First-principles data

According to DFT-HSE06, C13H12Br2N4OZn (P-1, triclinic) has a calculated E_g of 2.45 eV.

At the DFT-r2SCAN level, TaAu4Zn5 (P4/mmm, tetragonal) shows a resistivity–mean free path product along the worst axis of 14.2 ×10⁻¹⁶ Ω m².

According to r2SCAN+rVV10, PbAtBr2 (C2/m) has a centre of gravity of the occupied Br 4p states with respect to the top of the valence band of -2.43 eV.

At the DFT-r2SCAN level, Sc4Sn2N (I4/mmm) (remark: metallic, and in good metals electrons carry most of the heat) shows a B/G ratio of 1.88, a v_l of 5.51 km/s, a transverse wave speed c_T of 3.07 km/s, a Debye velocity of 3.42 km/s, a Debye temperature θ_D of 372 K and an amorphous limit of the lattice thermal conductivity of 0.87 W/(m·K).